clinopyroxene magnesium metagermanate, (010) surface, top layer 2 O, then Mg
functional: r²SCAN
out-of-plane displacement of outer oxygen atoms (positive away from the slab centre): -0.01 Å

Ga<sub>2</sub>Se<sub>4</sub>Sn (space group Cccm), (010) surface, top layer a half-occupied layer of Sn, then Se
functional: r2SCAN+rVV10
out-of-plane displacement of outer tin atoms (positive away from the slab centre): -0.58 Å

Sc6CN2 (space group C2/m), (20-1) surface, ending in 3 Sc over CN2
functional: r²SCAN
out-of-plane displacement of outer scandium atoms (positive away from the slab centre): 0.01 Å

Ba3Se4I2 (space group C2/c), (110) surface, ending in I over Se
functional: r2SCAN+rVV10
out-of-plane displacement of outer iodine atoms (positive away from the slab centre): -0.15 Å